Relaxed structures from a DFT study of interstitial O near the interface of HfO2 on Si(001)

They can include metastable forms and reference structures, such as a clean host or a free molecule. Learned potentials proposed many of the starting structures, and made any amorphous part.

A periodic cell (H4Hf39O91Si104, charge -2), relaxed in r2SCAN:
238
Lattice="10.8885 0 0 0 10.8885 0 -0.3885 -0.5417 31.6355" pbc="T T T"
O 1.404 9.397 0.196
Si 7.414 2.999 0.274
O 1.163 4.17 0.355
Si 7.645 8.357 0.383
Si 0.188 10.479 0.434
Si 5.345 10.687 0.442
Si 2.38 3.085 0.554
Si 5.923 4.87 0.635
Si 10.595 4.894 0.56
Si 2.479 8.294 0.766
O 0.065 6.395 1.064
Si 1.247 1.318 1.716
Si 6.557 1.38 1.723
Si 9.342 9.476 1.708
Si 9.157 3.769 1.921
Si 4.014 4.113 1.871
Si 6.725 6.72 1.857
Si 3.994 9.527 1.96
Si 1.219 6.928 2.11
Si 8.005 0.024 3.058
Si 2.584 0.041 3.214
Si 5.251 2.649 3.219
Si 10.732 2.602 3.176
Si 2.601 5.411 3.247
Si 8.122 5.417 3.239
Si 5.34 8.079 3.224
Si 10.657 8.261 3.324
Si 9.366 1.289 4.546
Si 1.21 4.005 4.537
Si 6.65 4.066 4.531
Si 6.703 9.519 4.501
Si 3.918 1.355 4.629
Si 3.92 6.792 4.607
Si 9.394 6.792 4.639
Si 1.192 9.598 4.608
Si 5.316 -0.043 5.9
Si 8.012 2.692 5.888
Si 5.286 5.404 5.934
Si 10.777 5.401 5.923
Si 2.546 8.169 5.929
Si 8.01 8.168 5.934
Si 10.701 -0.001 5.981
Si 2.552 2.707 5.965
Si 6.66 1.329 7.28
Si 1.181 1.362 7.314
Si 3.927 4.058 7.32
Si 9.378 4.053 7.257
Si 1.219 6.772 7.306
Si 6.643 6.798 7.274
Si 3.937 9.508 7.271
Si 9.364 9.494 7.329
Si 2.565 -0.02 8.617
Si 8.022 5.43 8.602
Si 5.272 8.136 8.641
Si 8.001 -0.027 8.678
Si 5.295 2.681 8.658
Si 10.719 2.721 8.66
Si 2.574 5.421 8.689
Si 10.726 8.123 8.668
Si 3.899 1.322 10.009
Si 9.374 1.353 10.015
Si 1.19 4.054 10.044
Si 6.673 4.082 9.972
Si 3.948 6.781 10.039
Si 9.361 6.751 10.023
Si 1.227 9.502 9.987
Si 6.612 9.491 10.023
Si -0.121 -0.01 11.337
Si 8.026 2.749 11.345
Si 5.233 -0.039 11.383
Si 2.551 2.674 11.395
Si 5.315 5.394 11.375
Si 10.726 5.411 11.412
Si 7.954 8.086 11.362
Si 2.571 8.151 11.367
Si 6.589 1.427 12.626
Si 9.362 9.493 12.588
Si 3.944 4.032 12.725
Si 1.245 6.774 12.727
Si 1.2 1.32 12.795
Si 9.37 4.055 12.798
Si 6.63 6.724 12.808
Si 3.887 9.482 12.792
Si 7.991 0.041 13.809
Si 10.692 8.146 13.965
Si 5.276 2.691 14.133
Si 2.647 5.411 14.093
Si 5.221 8.078 14.143
Si 2.544 -0.038 14.195
Si -0.125 2.72 14.17
Si 7.999 5.363 14.21
Si 6.686 9.587 15.151
Si 9.243 1.312 15.306
Si 9.471 6.759 15.417
Si 1.121 9.414 15.44
Si 1.311 4.088 15.512
Si 3.965 1.296 15.561
Si 6.596 4.016 15.612
Si 3.922 6.717 15.639
Si 8.105 8.329 16.436
Si 10.321 10.589 16.564
Si 5.551 -0.026 16.748
Si 0.337 5.855 16.728
Si 1.983 7.609 16.665
Si 7.682 2.284 16.792
Si 2.903 2.949 16.882
Si 5.133 5.192 17.105
O 9.174 9.471 17.196
O 6.635 1.097 17.323
O 6.961 7.629 17.313
O 4.018 4.007 17.552
O 4.996 9.875 17.95
O 10.572 0.413 18.024
H 8.379 2.826 17.983
H 2.17 8.036 18.07
O -0.019 5.402 18.234
O 2.319 2.299 18.257
O 5.714 5.745 18.532
Hf 5.964 7.979 19.034
Hf 9.213 10.218 19.313
O 7.708 8.961 19.382
Hf 0.986 1.391 19.466
O 1.667 10.285 19.529
O 3.902 7.875 19.576
Hf 3.672 9.989 19.706
O 10.556 2.828 19.768
O 8.556 6.124 19.825
O 8.068 0.891 19.868
O 4.331 1.05 19.904
O 5.971 3.003 20.031
Hf 10.096 4.846 19.981
Hf 3.94 3.153 20.241
O 10.104 8.727 20.298
O 2.476 4.541 20.483
Hf 6.822 4.937 20.46
O 5.489 9.711 20.612
O 8.496 3.76 20.68
O 6.507 7.109 20.739
O 10.473 0.364 20.77
Hf 6.237 0.871 20.773
O 2.084 1.958 21.061
O 4.807 5.044 21.062
Hf 3.339 6.61 21.157
Hf 8.366 7.848 21.175
Hf 9.196 1.984 21.391
O 0.343 5.277 21.536
Hf 0.855 9.568 21.471
O 1.523 7.636 21.572
O 2.954 10.049 21.623
O 7.647 9.875 21.853
O 7.297 1.905 22.186
O 4.046 2.857 22.252
Hf 1.652 3.808 22.29
O 4.417 7.665 22.341
O 9.133 6.349 22.394
O -0.233 2.822 22.54
O 6.891 4.934 22.498
O 5.218 0.439 22.636
Hf 3.169 0.833 22.775
Hf 5.697 9.116 22.781
O 3.024 5.422 22.937
O 10.206 8.739 22.853
Hf 0.157 6.764 23.004
O 1.093 -0.213 23.208
O 7.417 7.96 23.228
Hf 5.01 4.517 23.251
O 9.239 0.755 23.366
O 2.03 2.264 23.678
Hf 8.627 9.753 23.727
O 0.846 5.031 24.05
Hf 7.832 6.01 24.016
Hf 0.201 1.475 24.081
Hf 6.758 1.46 24.106
O 1.633 7.713 24.343
O 5.997 3.234 24.393
O 6.701 10.326 24.376
O 3.274 -0.255 24.519
O 5.715 6.001 24.505
O 9.915 6.657 24.82
O 4.959 8.616 24.777
Hf 2.606 5.964 24.976
O 3.66 4.221 25.097
O 8.533 4.412 25.176
Hf 1.64 9.54 25.309
O 0.242 2.852 25.525
O 5.114 1.31 25.597
O 7.979 1.48 25.738
O 8.855 9.613 25.707
O 0.677 0.367 25.765
Hf 10.491 4.796 25.755
O 7.634 7.048 25.823
Hf 4.715 10.271 25.988
Hf 5.661 7.26 26.109
Hf 4.346 2.952 26.447
O 3.645 6.83 26.486
O 1.394 5.647 26.552
Hf 9.384 7.768 26.586
O 0.337 8.674 26.737
Hf 7.735 3.28 26.817
O 3.004 9.472 26.807
O 5.886 4.194 26.85
O 6.218 9.199 27.052
Hf 7.973 -0.133 27.345
Hf 0.453 1.793 27.349
O 2.461 2.675 27.317
O 9.735 3.339 27.316
O 9.859 5.973 27.462
O 9.794 0.482 27.876
O 4.448 0.303 27.997
O 7.057 1.693 27.987
Hf 2.324 6.691 28.146
O 6.122 6.732 28.106
O 8.888 8.888 28.222
O 1.41 0.203 28.529
O 7.777 4.34 28.62
O 4.674 2.952 28.687
O 3.64 5.292 28.678
Hf -0.082 9.707 28.718
Hf 5.825 4.88 28.859
Hf 3.126 9.953 28.916
Hf 10.066 4.556 28.956
O 1.601 8.458 29.037
O 0.515 2.948 29.052
Hf 2.48 3.611 29.139
O 4.31 8.351 29.148
O 6.903 -0.462 29.209
O 1.152 5.367 29.182
Hf 6.309 8.473 29.207
Hf 5.664 1.222 29.405
O 7.51 7.374 30.478
O 10.235 10.222 30.546
O 4.3 -0.217 30.632
O 2.675 2.422 30.717
O 9.474 4.592 30.79
O 5.339 4.926 30.766
H 5.337 2.078 31.092
H 2.698 7.013 31.257
O 6.045 8.956 31.573

A periodic cell (H4Hf39O91Si104, charge -2), relaxed in r2SCAN:
238
Lattice="10.8885 0 0 0 10.8885 0 -0.3885 -0.5417 31.6355" pbc="T T T"
O 1.204 4.258 0.241
O 1.366 9.398 0.198
Si 7.652 8.41 0.399
Si 0.163 10.497 0.413
Si 5.445 10.79 0.45
Si 2.365 3.14 0.541
Si 5.631 5.192 0.717
Si 0.004 5.323 0.652
Si 2.438 8.272 0.721
H 6.621 4.043 0.819
Si 6.785 1.487 1.593
Si 1.202 1.373 1.659
Si 9.233 4.055 1.723
Si 9.336 9.5 1.709
Si 3.925 4.145 1.946
Si 6.659 6.883 1.915
Si 3.967 9.586 1.868
Si 1.186 6.809 2.002
Si 7.978 0.038 3.049
Si 2.553 0.079 3.144
Si 5.337 2.664 3.107
Si 10.661 2.694 3.055
Si 8.035 5.46 3.191
Si 10.641 8.187 3.208
Si 2.576 5.475 3.311
Si 5.27 8.205 3.251
Si 9.345 1.345 4.476
Si 3.941 1.387 4.526
Si 1.153 4.035 4.504
Si 6.625 4.083 4.504
Si 1.168 9.575 4.501
Si 6.686 9.571 4.518
Si 3.919 6.845 4.626
Si 9.36 6.798 4.59
Si 5.288 0.006 5.882
Si 10.695 0.016 5.882
Si 2.546 2.719 5.883
Si 7.999 2.717 5.859
Si 5.283 5.432 5.917
Si 10.735 5.421 5.902
Si 2.514 8.208 5.908
Si 7.991 8.179 5.905
Si 1.182 1.362 7.244
Si 9.357 4.068 7.242
Si 3.915 9.54 7.247
Si 6.638 1.364 7.258
Si 3.897 4.079 7.272
Si 1.189 6.8 7.277
Si 6.641 6.812 7.263
Si 9.354 9.528 7.27
Si 2.547 0.002 8.596
Si 7.986 -0.008 8.638
Si 5.268 2.712 8.63
Si 10.718 2.721 8.612
Si 8.01 5.443 8.597
Si 5.255 8.156 8.611
Si 10.703 8.156 8.636
Si 2.55 5.44 8.652
Si 3.884 1.342 9.988
Si 9.366 1.364 9.98
Si 1.176 4.063 10.01
Si 6.651 4.098 9.957
Si 3.931 6.795 10.008
Si 9.35 6.774 10.002
Si 1.21 9.52 9.966
Si 6.601 9.507 9.994
Si -0.138 0.003 11.32
Si 8.013 2.757 11.319
Si 7.939 8.103 11.344
Si 2.556 8.162 11.344
Si 5.222 -0.024 11.36
Si 2.536 2.691 11.377
Si 5.297 5.412 11.359
Si 10.716 5.423 11.386
Si 6.583 1.432 12.611
Si 9.35 9.503 12.576
Si 3.932 4.043 12.712
Si 1.236 6.779 12.71
Si 1.187 1.332 12.778
Si 9.357 4.065 12.775
Si 6.617 6.738 12.793
Si 3.877 9.492 12.771
Si 7.981 0.047 13.806
Si 10.68 8.148 13.952
Si 5.267 2.697 14.118
Si 2.637 5.419 14.085
Si 5.209 8.089 14.132
Si 2.533 -0.03 14.179
Si -0.139 2.73 14.157
Si 7.988 5.372 14.195
Si 6.676 9.591 15.149
Si 9.237 1.317 15.305
Si 9.462 6.762 15.411
Si 1.112 9.417 15.425
Si 3.958 1.299 15.548
Si 1.303 4.091 15.505
Si 6.586 4.022 15.601
Si 3.916 6.722 15.634
Si 8.097 8.331 16.436
Si 10.318 10.591 16.566
Si 5.54 -0.025 16.748
Si 0.33 5.854 16.729
Si 1.976 7.614 16.659
Si 7.671 2.288 16.786
Si 2.895 2.945 16.877
Si 5.129 5.193 17.108
O 9.169 9.471 17.195
O 6.622 1.104 17.315
O 6.96 7.637 17.325
O 4.008 4.008 17.537
O 10.585 0.397 18.03
H 8.365 2.831 17.981
O 4.989 9.878 17.951
H 2.173 8.049 18.06
O 2.312 2.277 18.243
O -0.02 5.391 18.234
O 5.716 5.735 18.535
Hf 5.978 7.962 19.064
Hf 9.236 10.192 19.324
O 7.733 8.932 19.408
Hf 1.008 1.367 19.482
O 1.677 10.26 19.543
O 3.91 7.854 19.591
Hf 3.682 9.968 19.717
O 10.575 2.801 19.786
O 8.082 0.854 19.884
O 4.344 1.029 19.929
O 8.579 6.1 19.863
Hf 10.117 4.818 19.992
O 5.987 2.981 20.054
Hf 3.958 3.132 20.289
O 10.12 8.702 20.321
O 2.489 4.52 20.516
Hf 6.843 4.913 20.49
O 5.507 9.683 20.61
O 8.517 3.732 20.695
O 10.49 0.338 20.78
Hf 6.251 0.839 20.791
O 6.527 7.085 20.761
O 2.104 1.941 21.078
O 4.824 5.02 21.089
Hf 3.345 6.586 21.177
Hf 8.388 7.826 21.209
Hf 9.218 1.954 21.409
Hf 0.868 9.535 21.498
O 0.342 5.245 21.563
O 1.532 7.601 21.605
O 2.967 10.022 21.636
O 7.644 9.842 21.892
O 7.316 1.879 22.198
O 4.075 2.825 22.29
Hf 1.654 3.786 22.328
O 9.142 6.326 22.442
O 4.434 7.643 22.352
O 6.913 4.915 22.521
O -0.221 2.786 22.57
O 5.237 0.401 22.653
Hf 3.181 0.8 22.798
Hf 5.714 9.086 22.802
O 10.211 8.707 22.876
O 3.041 5.399 22.96
Hf 0.161 6.722 23.051
O 1.108 -0.237 23.223
Hf 5.032 4.496 23.277
O 7.432 7.934 23.275
O 9.258 0.713 23.387
O 2.041 2.232 23.7
Hf 8.642 9.713 23.772
Hf 0.215 1.441 24.118
Hf 6.785 1.451 24.12
O 0.858 4.994 24.085
Hf 7.853 5.977 24.062
O 6.05 3.235 24.423
O 1.639 7.688 24.367
O 6.71 10.318 24.435
O 3.291 -0.3 24.532
O 5.73 5.98 24.532
O 4.982 8.589 24.786
O 9.932 6.606 24.881
Hf 2.617 5.94 24.99
O 3.686 4.195 25.113
O 8.553 4.372 25.211
Hf 1.671 9.5 25.353
O 5.116 1.312 25.576
O 0.271 2.809 25.577
O 8.021 1.469 25.738
O 8.893 9.539 25.738
O 0.705 0.315 25.787
Hf 10.502 4.739 25.866
O 7.644 6.997 25.88
Hf 4.774 10.264 25.969
Hf 5.66 7.234 26.135
Hf 4.369 2.944 26.467
O 3.637 6.834 26.49
O 1.401 5.612 26.56
Hf 9.408 7.646 26.67
Hf 7.767 3.264 26.837
O 0.368 8.598 26.793
O 3.063 9.475 26.838
O 5.906 4.176 26.903
O 6.248 9.181 27.062
Hf 8.028 -0.183 27.318
O 2.521 2.624 27.34
Hf 0.473 1.761 27.394
O 9.731 3.274 27.374
O 9.863 5.868 27.559
O 9.837 0.414 27.871
O 4.524 0.31 27.986
O 7.076 1.659 27.957
O 6.102 6.725 28.136
Hf 2.265 6.602 28.161
O 8.894 8.837 28.255
O 1.441 0.164 28.57
O 3.676 5.233 28.572
O 7.773 4.363 28.682
Hf -0.042 9.656 28.73
O 4.739 2.922 28.789
Hf 5.808 4.877 28.899
Hf 3.179 9.941 28.895
O 0.586 2.881 29.07
O 1.678 8.433 29.056
O 6.978 -0.452 29.204
Hf 2.51 3.584 29.158
Hf 9.915 4.326 29.247
O 1.236 5.271 29.214
Hf 6.4 8.469 29.21
O 4.427 8.453 29.288
Hf 5.733 1.196 29.37
O 9.126 2.794 30.406
O 7.494 7.337 30.525
O 10.197 10.202 30.529
O 4.432 -0.031 30.655
O 2.783 2.437 30.778
O 5.184 5.041 30.79
O 9.904 5.426 30.934
H 2.679 7.029 31.203
Si 7.787 2.614 31.307
O 6.118 9.044 31.576

A periodic cell (H4Hf39O91Si104), relaxed in HSE06:
238
Lattice="10.8885 0 0 0 10.8885 0 -0.3885 -0.5417 31.6355" pbc="T T T"
O 1.302 9.345 0.205
O 1.141 4.146 0.28
Si 7.626 8.45 0.384
Si 0.147 10.49 0.389
Si 5.324 10.73 0.419
Si 2.357 3.083 0.525
Si 10.839 5.208 0.622
Si 7.566 2.882 0.725
Si 2.365 8.219 0.722
Si 5.546 5.264 0.775
H 6.583 4.085 1.186
Si 1.206 1.326 1.675
Si 9.309 9.509 1.703
Si 6.463 1.269 1.943
Si 9.288 4.024 1.885
Si 6.67 6.911 1.926
Si 3.897 9.524 1.883
Si 3.865 4.116 1.964
Si 1.091 6.75 1.976
Si 10.697 2.615 3.141
Si 2.516 0.033 3.174
Si 7.988 -0.041 3.166
Si 7.994 5.459 3.249
Si 10.589 8.164 3.201
Si 5.176 2.694 3.297
Si 2.515 5.463 3.311
Si 5.238 8.18 3.27
Si 9.328 1.32 4.548
Si 1.125 9.533 4.516
Si 3.833 1.333 4.629
Si 1.141 4.016 4.551
Si 6.593 4.083 4.574
Si 3.876 6.822 4.633
Si 9.331 6.797 4.625
Si 6.637 9.523 4.58
Si 5.255 -0.016 5.93
Si 10.671 -0.029 5.922
Si 7.972 2.702 5.902
Si 10.707 5.409 5.924
Si 2.482 8.185 5.922
Si 2.487 2.701 5.961
Si 5.235 5.43 5.954
Si 7.957 8.152 5.954
Si 1.132 1.332 7.292
Si 6.611 1.347 7.289
Si 3.87 4.062 7.309
Si 9.331 4.059 7.267
Si 1.165 6.782 7.296
Si 6.6 6.794 7.298
Si 3.877 9.513 7.272
Si 9.325 9.504 7.306
Si 2.521 -0.017 8.618
Si 10.679 2.707 8.638
Si 7.981 5.429 8.615
Si 5.223 8.145 8.636
Si 7.962 -0.022 8.661
Si 5.246 2.698 8.655
Si 2.523 5.428 8.673
Si 10.682 8.136 8.656
Si 3.861 1.327 9.998
Si 9.335 1.352 10.001
Si 1.151 4.048 10.019
Si 6.631 4.086 9.972
Si 3.905 6.782 10.024
Si 9.327 6.76 10.013
Si 1.187 9.504 9.979
Si 6.574 9.496 10.006
Si 10.732 -0.005 11.323
Si 7.994 2.751 11.33
Si 7.918 8.093 11.343
Si 5.204 -0.032 11.364
Si 2.516 2.68 11.376
Si 5.278 5.404 11.363
Si 10.696 5.413 11.388
Si 2.538 8.154 11.351
Si 6.563 1.427 12.607
Si 9.331 9.494 12.567
Si 3.913 4.033 12.701
Si 1.22 6.769 12.704
Si 1.171 1.324 12.773
Si 9.343 4.059 12.774
Si 6.602 6.732 12.787
Si 3.862 9.486 12.769
Si 7.969 0.045 13.788
Si 10.668 8.145 13.933
Si -0.146 2.727 14.145
Si 5.253 2.697 14.102
Si 2.625 5.414 14.068
Si 5.199 8.086 14.119
Si 2.523 -0.031 14.165
Si 7.978 5.373 14.181
Si 6.668 9.59 15.129
Si 9.228 1.316 15.278
Si 9.455 6.764 15.388
Si 1.103 9.412 15.396
Si 3.951 1.3 15.525
Si 1.296 4.09 15.484
Si 6.576 4.024 15.572
Si 3.906 6.716 15.604
Si 8.104 8.345 16.41
Si 10.319 10.596 16.535
Si 1.97 7.61 16.621
Si 5.537 -0.015 16.72
Si 7.664 2.292 16.748
Si 0.325 5.858 16.691
Si 2.9 2.954 16.848
Si 5.126 5.199 17.074
O 9.173 9.484 17.17
O 6.618 1.112 17.279
O 6.97 7.661 17.304
O 4.012 4.015 17.505
H 8.36 2.834 17.938
O 4.99 9.9 17.934
O 10.6 0.405 17.996
H 2.172 8.042 18.022
O 2.331 2.287 18.217
O -0.025 5.403 18.196
O 5.717 5.749 18.495
Hf 5.982 7.987 19.025
Hf 9.248 10.213 19.29
Hf 1.019 1.387 19.443
O 7.739 8.959 19.391
O 1.692 10.287 19.522
O 3.918 7.882 19.563
Hf 3.696 9.994 19.696
O 10.597 2.826 19.769
O 8.596 6.127 19.84
O 8.107 0.876 19.866
O 4.363 1.05 19.933
O 6.002 3.003 20.027
Hf 10.134 4.842 19.956
Hf 3.983 3.154 20.25
O 10.127 8.734 20.298
Hf 6.853 4.932 20.446
O 2.521 4.549 20.491
O 8.533 3.76 20.649
O 5.512 9.703 20.594
O 6.534 7.096 20.712
O 10.512 0.365 20.75
Hf 6.276 0.852 20.771
O 2.126 1.976 21.043
O 4.847 5.039 21.066
Hf 3.37 6.606 21.139
Hf 8.392 7.832 21.148
Hf 9.235 1.988 21.367
O 0.371 5.275 21.526
Hf 0.88 9.572 21.462
O 1.551 7.639 21.57
O 2.968 10.064 21.615
O 7.629 9.895 21.872
O 7.333 1.909 22.174
O 4.101 2.851 22.261
Hf 1.676 3.81 22.276
O 4.447 7.668 22.32
O 9.171 6.361 22.403
O -0.199 2.819 22.538
O 6.934 4.936 22.488
O 5.261 0.432 22.635
Hf 3.21 0.846 22.746
O 10.23 8.743 22.845
Hf 5.716 9.11 22.769
O 3.076 5.421 22.935
Hf 0.193 6.771 22.99
O 1.123 -0.232 23.234
Hf 5.058 4.515 23.241
O 7.446 7.963 23.219
O 9.289 0.743 23.337
O 2.059 2.259 23.657
Hf 8.648 9.757 23.69
O 0.9 5.044 24.045
Hf 7.871 6.014 24.001
Hf 0.236 1.476 24.071
Hf 6.784 1.483 24.082
O 1.672 7.72 24.343
O 6.073 3.269 24.429
O 6.72 10.35 24.43
O 3.33 -0.267 24.49
O 5.764 6.001 24.496
O 9.97 6.655 24.823
O 5.003 8.593 24.762
Hf 2.654 5.979 24.947
O 3.718 4.233 25.103
O 8.595 4.432 25.186
Hf 1.692 9.57 25.262
O 5.13 1.338 25.544
O 0.279 2.857 25.525
O 8.062 1.523 25.687
O 8.913 9.604 25.677
O 0.753 0.396 25.773
Hf 10.556 4.802 25.752
O 7.685 7.038 25.828
Hf 4.801 10.281 25.92
Hf 5.707 7.246 26.093
Hf 4.41 2.971 26.435
O 1.446 5.659 26.538
O 3.692 6.825 26.487
Hf 9.446 7.768 26.551
O 0.385 8.704 26.733
Hf 7.82 3.293 26.783
O 3.075 9.484 26.777
O 5.961 4.196 26.903
O 6.265 9.167 27.031
Hf 8.057 -0.14 27.267
Hf 0.503 1.825 27.342
O 2.52 2.703 27.329
O 9.794 3.381 27.33
O 9.929 5.985 27.487
O 9.854 0.489 27.844
O 4.539 0.315 27.925
O 7.101 1.679 27.886
Hf 2.364 6.682 28.114
O 6.143 6.707 28.119
O 8.947 8.893 28.191
O 1.464 0.227 28.538
O 4.741 2.956 28.726
O 7.857 4.327 28.701
O 3.7 5.306 28.712
Hf -0.019 9.714 28.67
Hf 3.189 9.987 28.8
Hf 5.892 4.853 28.882
Hf 10.101 4.621 28.99
O 1.687 8.473 29.001
O 6.992 -0.453 29.139
O 0.548 2.985 29.068
Hf 2.525 3.632 29.136
Hf 6.386 8.488 29.129
O 1.223 5.37 29.165
O 4.421 8.47 29.237
Hf 5.796 1.221 29.323
O 7.473 7.397 30.515
O 10.234 10.239 30.506
O 4.429 -0.014 30.646
O 6.861 2.147 30.813
O 2.763 2.474 30.758
O 5.352 4.837 30.845
O 9.768 5.14 30.887
H 2.637 6.993 31.212
O 6.09 9.078 31.623

A periodic cell (H4Hf39O91Si104, charge -1, net moment 1 μB), relaxed in HSE06:
238
Lattice="10.8885 0 0 0 10.8885 0 -0.3885 -0.5417 31.6355" pbc="T T T"
O 1.317 9.317 0.236
O 0.887 3.879 0.316
Si 10.182 4.272 0.281
Si 7.62 8.378 0.388
Si 0.152 10.453 0.434
Si 5.366 10.724 0.426
Si 2.279 3.041 0.551
Si 7.701 3.115 0.656
Si 5.961 4.882 0.709
Si 2.38 8.189 0.753
Si 1.212 1.276 1.744
Si 9.311 9.456 1.71
Si 6.628 1.351 1.778
Si 3.974 4.089 1.848
Si 6.675 6.781 1.894
Si 3.93 9.511 1.893
Si 1.173 6.714 2.058
Si 9.207 4.051 2.308
Si 8.017 -0.023 3.118
Si 2.557 -0.001 3.214
Si 5.251 2.656 3.205
Si 5.28 8.124 3.231
Si 10.618 8.126 3.212
Si 10.759 2.602 3.252
Si 2.627 5.392 3.281
Si 7.99 5.599 3.443
Si 1.154 9.501 4.537
Si 6.677 9.509 4.535
Si 3.918 1.329 4.608
Si 9.359 1.282 4.576
Si 1.242 4 4.583
Si 6.595 4.069 4.584
Si 3.918 6.796 4.63
Si 9.395 6.863 4.745
Si 5.301 -0.043 5.915
Si 7.995 2.688 5.902
Si 10.775 5.395 5.944
Si 2.516 8.149 5.927
Si 10.701 -0.056 5.951
Si 2.577 2.684 5.98
Si 5.258 5.408 5.979
Si 7.991 8.21 6.005
Si 1.182 1.322 7.288
Si 6.643 1.33 7.293
Si 9.368 4.044 7.263
Si 1.207 6.767 7.327
Si 6.637 6.792 7.3
Si 3.914 9.495 7.264
Si 3.911 4.054 7.353
Si 9.358 9.522 7.369
Si 2.558 -0.034 8.619
Si 10.719 2.695 8.637
Si 8.02 5.422 8.613
Si 5.254 8.133 8.642
Si 7.989 -0.008 8.699
Si 5.288 2.681 8.674
Si 2.556 5.415 8.708
Si 10.715 8.122 8.68
Si 3.889 1.313 10.006
Si 9.371 1.361 10.021
Si 1.173 4.037 10.037
Si 6.67 4.079 9.98
Si 9.354 6.746 10.027
Si 3.938 6.778 10.042
Si 1.22 9.497 9.991
Si 6.598 9.489 10.019
Si -0.128 -0.011 11.333
Si 8.026 2.754 11.349
Si 5.225 -0.042 11.378
Si 2.54 2.666 11.386
Si 5.309 5.393 11.372
Si 10.718 5.401 11.405
Si 2.564 8.148 11.366
Si 7.942 8.083 11.352
Si 6.584 1.424 12.613
Si 9.352 9.488 12.573
Si 3.935 4.026 12.708
Si 1.24 6.765 12.715
Si 1.193 1.317 12.787
Si 9.365 4.057 12.798
Si 6.625 6.725 12.8
Si 3.881 9.48 12.786
Si 7.986 0.037 13.792
Si 10.685 8.141 13.943
Si 5.27 2.69 14.112
Si 2.643 5.405 14.075
Si 5.217 8.077 14.13
Si 2.539 -0.038 14.182
Si -0.127 2.719 14.159
Si 7.994 5.368 14.199
Si 6.68 9.588 15.136
Si 9.239 1.309 15.284
Si 9.467 6.764 15.4
Si 1.114 9.409 15.413
Si 3.963 1.3 15.538
Si 1.309 4.088 15.495
Si 6.588 4.019 15.586
Si 3.918 6.71 15.612
Si 8.109 8.34 16.419
Si 10.322 10.59 16.545
Si 1.98 7.603 16.63
Si 5.546 -0.018 16.727
Si 0.333 5.855 16.701
Si 7.676 2.286 16.755
Si 2.906 2.953 16.86
Si 5.132 5.195 17.082
O 9.175 9.479 17.182
O 6.631 1.105 17.289
O 6.972 7.655 17.309
O 4.019 4.011 17.526
H 8.373 2.825 17.946
O 4.994 9.898 17.941
O 10.587 0.409 18.004
H 2.181 8.029 18.032
O 2.326 2.298 18.232
O -0.027 5.408 18.207
O 5.716 5.752 18.503
Hf 5.97 7.994 19.021
Hf 9.227 10.225 19.295
Hf 0.999 1.397 19.446
O 7.719 8.97 19.388
O 1.677 10.297 19.524
O 3.907 7.893 19.564
Hf 3.682 10.003 19.7
O 10.573 2.834 19.765
O 8.578 6.135 19.839
O 8.085 0.89 19.868
O 4.341 1.062 19.924
O 5.978 3.011 20.038
Hf 10.115 4.851 19.961
Hf 3.954 3.166 20.239
O 10.108 8.745 20.299
Hf 6.834 4.946 20.449
O 2.493 4.56 20.486
O 5.495 9.721 20.602
O 8.511 3.77 20.653
O 6.518 7.11 20.713
O 10.489 0.376 20.752
Hf 6.252 0.876 20.771
O 2.098 1.98 21.045
O 4.821 5.054 21.057
Hf 3.347 6.619 21.14
Hf 8.373 7.846 21.155
Hf 9.213 1.998 21.371
O 0.351 5.285 21.529
Hf 0.861 9.582 21.463
O 1.528 7.65 21.568
O 2.953 10.07 21.616
O 7.625 9.898 21.866
O 7.316 1.915 22.178
O 4.052 2.877 22.252
Hf 1.662 3.821 22.281
O 4.43 7.676 22.319
O 9.148 6.37 22.402
O -0.219 2.829 22.534
O 6.907 4.953 22.488
O 5.232 0.456 22.632
Hf 3.181 0.857 22.749
O 10.21 8.754 22.848
Hf 5.699 9.123 22.766
O 3.044 5.442 22.931
Hf 0.169 6.779 22.993
O 1.1 -0.212 23.22
Hf 5.026 4.536 23.237
O 7.423 7.972 23.216
O 9.257 0.76 23.355
O 2.037 2.271 23.664
Hf 8.626 9.765 23.698
O 0.87 5.053 24.047
Hf 7.845 6.025 24.008
Hf 0.212 1.488 24.073
Hf 6.759 1.483 24.089
O 1.643 7.732 24.342
O 6.013 3.257 24.39
O 6.692 10.348 24.399
O 3.295 -0.251 24.495
O 5.742 6.007 24.505
O 9.937 6.666 24.821
O 4.972 8.604 24.76
Hf 2.624 5.992 24.957
O 3.68 4.245 25.089
O 8.556 4.437 25.189
Hf 1.655 9.574 25.279
O 0.248 2.868 25.521
O 5.117 1.335 25.573
O 7.998 1.512 25.722
O 8.871 9.624 25.685
O 0.715 0.403 25.767
Hf 10.521 4.815 25.755
O 7.657 7.062 25.821
Hf 4.756 10.278 25.925
Hf 5.684 7.265 26.103
Hf 4.361 2.976 26.424
O 1.419 5.672 26.543
O 3.67 6.828 26.489
Hf 9.416 7.787 26.558
O 0.35 8.717 26.725
Hf 7.783 3.301 26.805
O 3.035 9.481 26.782
O 5.918 4.177 26.877
O 6.225 9.192 27.041
Hf 8.02 -0.134 27.296
Hf 0.471 1.832 27.345
O 2.481 2.706 27.322
O 9.768 3.393 27.32
O 9.894 6.008 27.475
O 4.465 0.315 27.928
O 9.821 0.5 27.857
O 7.087 1.693 27.96
Hf 2.35 6.69 28.134
O 6.123 6.73 28.114
O 8.912 8.912 28.197
O 1.431 0.229 28.535
O 4.692 2.944 28.712
O 7.819 4.346 28.65
O 3.675 5.305 28.716
Hf -0.063 9.731 28.699
Hf 3.136 9.961 28.836
Hf 5.849 4.868 28.872
Hf 10.069 4.631 28.977
O 1.637 8.477 29.004
O 0.517 2.998 29.051
Hf 2.486 3.637 29.142
O 6.933 -0.452 29.162
O 1.192 5.384 29.163
O 4.354 8.421 29.2
Hf 6.341 8.476 29.184
Hf 5.691 1.185 29.282
O 7.49 7.38 30.494
O 10.254 10.207 30.538
O 4.405 -0.065 30.627
O 2.667 2.49 30.757
O 5.466 4.829 30.801
H 6.45 2.19 30.861
O 9.678 4.954 30.879
H 2.64 6.981 31.226
O 8.731 2.555 31.332
O 6.057 8.996 31.569
